Computed values

r2SCAN meta-GGA run on monoclinic HfO2, N_O, q = -1, 4-coordinate O site, point group C1 finished: mean distance from N to 4 Hf neighbours (for the defect's N) = 2.136 Å, net spin moment = 0 μB